PBEsol on HSE06 bands + spin-orbit coupling run on SnHfS4 (P-3m1, No. 164), +1% biaxial strain in the (0001) plane (remark: doubtful) finished: μ_h (300 K, perpendicular to the strained plane) = 31.76 cm² V⁻¹ s⁻¹